DFT results

Within r2SCAN meta-GGA, a Zn substitutional on Al complexed with a C substitutional on Al in corundum (aluminum(III) oxide) (q = 0) is found to have a Bader atomic charge at a single Al site (distance to defect centre: 3.9 Å) of 2.53 e, a Bader atomic charge at a single Al site (distance to defect centre: 4.2 Å) of 2.52 e and a Bader atomic charge at a single Al site (distance to defect centre: 5.0 Å) of 2.52 e.